Simulation summary

GGA-PBEsol predicts that a neutral missing magnesium atom (v_Mg) in hexagonal MgPd₂Ga (space group P6₃/mmc, no. 194) (32-atom supercell, referenced to the pure elements) has an E_form of 2.62 eV. PBEsol+DMFT gives orthorhombic V₂ReMoS₈ (space group Pmm2, no. 25) a largest screened d-shell local moment in the paramagnetic phase of 0.274 Bohr magnetons and a largest instantaneous d-shell magnetic moment of 1.786 Bohr magnetons.